- bare RuAl(110), surface Ru atom (bonded to 6 Al and 4 Ru, and to C of the adsorbate; 0.1 Å above the adsorbate-free surface's top heavy atom; one of 2 alike) beside reacted ZnMe2 (split into CH3Zn (on Ru) and CH3 (on Al and Ru)), coverage 1.00 per nm²: PBEsol ΔSCF on r2SCAN+rVV10 geometries (remark: its lab check passed, but had no case like this; other products may be lower) Ru 3d5/2 chemical shift referenced to the substrate's own Ru 3d5/2 line 0.10 eV